First-principles data

With r2SCAN+rVV10//rev-vdW-DF2, we obtain for cyclic C(CH2CH3)CH2CH2CH2CH2 adsorbed on the Rh(100) surface (remark: the same calculation in rev-vdW-DF2 missed its lab check) a ΔE_form (ref. CH4(g) and H2(g)) of 4.70 eV.

Calculations on AlH(acac)* on Al-terminated NiAl(100) (acac: acetylacetonate) with optB88-vdW//rev-vdW-DF2 (remark: the same calculation in rev-vdW-DF2 missed its lab check) yield a formation energy (reference phases: Al(s), CH4(g), H2O(g), H2(g)) of 0.66 eV.

Calculations on Al(CH3)2Cp adsorbed on Al-terminated Ni2Al3(10-11) with r2SCAN+rVV10//rev-vdW-DF2 (remark: the same calculation in rev-vdW-DF2 missed its lab check; an adsorbate's ring lies on the surface, and has nearly left its metal) yield a formation energy (against Al(CH3)2Cp(g)) of -1.90 eV and a formation energy relative to Al(s), CH4(g) and H2(g) of 5.98 eV.

With HISS, we obtain for interstitial H near SiO2 on the (0001)/(000-1) faces of 4H-SiC, model 3 (3.1 Å into the amorphous SiO2 from interface 1, the Si face, (0001), of 4H-SiC against SiO2, bonded to 1 O at charge +1, bonded to 1 Si at charge -1, Fermi level at the VBM of 4H-SiC, against H2 molecules) (remark: one site in one model; its depth differs with its charge; not checked against measurements) a formation energy (q = +1) of -0.87 eV.

With r2SCAN+rVV10//rev-vdW-DF2, we obtain for IrF adsorbed on the Ir(111) surface precovered with 23.3 × 10^14 B atoms/cm² (surface cell area 1.03 nm²) (remark: the same calculation in rev-vdW-DF2 missed its lab check on clean surfaces; the surface itself rearranges; the search may have missed a lower arrangement of the layer) a formation energy relative to Ir(s), HF(g) and H2(g) of -0.59 eV and an E_ads − E_ads(clean surface), positive if weaker of -1.24 eV.

With rev-vdW-DF2, we obtain for Al(C2H5)3Cl adsorbed on Al/Cu-terminated θ-CuAl2(101) (remark: this method missed its lab check) a formation energy (reference phases: Al(s), CH4(g), HCl(g), H2(g)) of 2.03 eV.

With RPBE//rev-vdW-DF2, we obtain for Hf(CH3) adsorbed on Si-terminated HfSi(210) (axes b < c < a) (remark: the same calculation in rev-vdW-DF2 missed its lab check) a formation energy relative to Hf(s), CH4(g) and H2(g) of 1.35 eV.

Calculations on a missing Si atom close to the Si4O5N2/Si(001) heterointerface (on the Si side, 5.1 Å from interface 1, site with 4 Si nearest neighbors, Fermi level at the Si valence band maximum, Si reservoir) with HISS (remark: one site in one model; not checked against measurements) yield a formation energy (q = -1) of 4.38 eV and a formation energy (q = -2) of 5.97 eV.

Calculations on the neutral Sc vacancy (V_{Sc}) in cubic ScAl in Pm-3m (element-rich limits at μ_i = μ_i(pure element) or where a vacancy formation energy reaches zero, other compounds neglected) with RPBE on r2SCAN geometries (remark: not checked against measurements) yield an E_f (Sc-rich) of 1.04 eV and an E_f (Al-rich) of 0.17 eV.

With HSE06, we obtain for V_O in amorphous Ga-Zn-O (Ga:Zn = 5:1 at. ratio) (O site with 3 Ga + 1 Zn neighbours, averaged over 3 sites, E_F = CBM, ½O2 reference) (remark: a learned potential made the glass; not checked against measurements) a defect formation energy, q = +2 of 4.23 eV.

With rev-vdW-DF2, we obtain for Ru(acac) adsorbed on Al-terminated RuAl(100) precovered with 13.6 O per nm² (1.61 nm² cell, acac: acetylacetonate) (remark: this method missed its lab check on clean surfaces; the surface itself rearranges; the layer rearranges into a lower form than its reference; an adsorbed atom has sunk below the surface; the layer has a lower arrangement that the search missed; the search may have missed a lower arrangement of the layer; may include a further rebuilding of the surface) a formation energy (reference phases: Ru(s), CH4(g), H2O(g), H2(g)) of 3.73 eV.

Calculations on atomic H adsorbed on Al/Co-terminated CoAl(110) precovered with 6.6 Cl per nm² (0.91 nm² cell) with RPBE//rev-vdW-DF2 (remark: the same calculation in rev-vdW-DF2 missed its lab check on clean surfaces) yield a formation energy E_f with respect to gaseous H2 of -0.33 eV and an E_ads − E_ads(clean surface), positive if weaker of 0.27 eV.

Calculations on interstitial oxygen near the interface between amorphous Al2O3 and the underlying amorphous In3GaZn2O8 (3.6 Å into the amorphous Al2O3 from interface 1, bonded to 1 Al + 1 In + 1 O at charge +1, bonded to 3 Al at charge -2, Fermi level at the VBM of amorphous In3GaZn2O8, against O2 molecules) with HISS (remark: one site in one model; its depth differs with its charge; not checked against measurements) yield a formation energy (q = +1) of 0.02 eV.

Calculations on F_i defect in amorphous In-Ga-Zn oxide, cation ratio In:Ga:Zn = 4:1:1 (site where it relaxes to a fluoride ion in the -1 charge state, F coordinated to two In (2.15, 2.16 Å) and one Zn (2.48 Å), Fermi level at the CBM, referenced to ½F2) with r2SCAN (remark: a learned potential made the glass; not checked against measurements; one site in one model; includes a lasting rearrangement of the glass) yield a defect formation energy, q = -1 of -3.12 eV.

With optB88-vdW//rev-vdW-DF2, we obtain for Hf(MeCp)2(NH2) adsorbed on Hf/N-terminated HfN(100) (remark: the same calculation in rev-vdW-DF2 missed its lab check) a formation energy (reference phases: Hf(s), CH4(g), NH3(g), H2(g)) of 8.03 eV.

Calculations on interstitial H near the interface of amorphous SiO2 on β-Ga2O3(-201) (5.2 Å into the β-Ga2O3 from interface 1, bonded to 1 O at charge +1, bonded to 1 Ga at charge -1, Fermi level at the VBM of β-Ga2O3, against H2 molecules) with HSE06 (remark: one site in one model; the H stays a proton, with its electrons on the stack's own atoms; not checked against measurements) yield a formation energy (q = 0) of 1.76 eV.